| Crystal | Case | Method | Bader net charge Q_ads [e] | ΔΦ_ads at an area of 1.59 nm² per adsorbate [eV] | Maximum harmonic vibrational wavenumber of the adsorbate [1/cm] |
|---|---|---|---|---|---|
| Ru(hfac)2(CO) adsorbed on Ru(0001) | hfac: hexafluoroacetylacetonate | rev-vdW-DF2 | -2.02 | 0.38 | 3063 |